First-principles data

DFT-r2SCAN predicts that wz-GaN with a cation-site Nd concentration of 33.3% (zero stress, one Ga32Nd16N48 special quasirandom structure (SQS)) (remark: not checked against measurements) has a piezoelectrically stiffened longitudinal sound velocity along the c axis of 5.98 km s⁻¹.
DFT-r2SCAN gives wurtzite AlN with 16.7% In and 16.7% La on the cation sublattice (zero stress, one Al32In8La8N48 special quasirandom structure (SQS)) a piezoelectrically stiffened longitudinal sound velocity along the c axis of 7.75 km s⁻¹.
DFT (LDA) gives wz-Zn0.67Mg0.33O with a cation-site Be concentration of 4.17% (zero stress, one Zn30Mg16Be2O48 special quasirandom structure (SQS)) (remark: not checked against measurements) a piezoelectrically stiffened longitudinal sound velocity along the c axis of 7.00 km s⁻¹.
DFT (LDA) gives wurtzite GaN with Mg on 16.7% of the cation sites and Hf on 16.7% of the cation sites ((0001) film at 0% biaxial strain, one quasi-random Ga32Mg8Hf8N48 cell) (remark: not checked against measurements) a piezoelectrically stiffened longitudinal sound velocity along the c axis of 6.48 km s⁻¹.
DFT (LDA) predicts that wurtzite GaN with 4.17% Sr and 4.17% Ge on the cation sublattice (zero stress, one Ga44Sr2Ge2N48 special quasirandom structure (SQS)) (remark: not checked against measurements) has a piezoelectrically stiffened longitudinal sound velocity along the c axis of 7.80 km s⁻¹.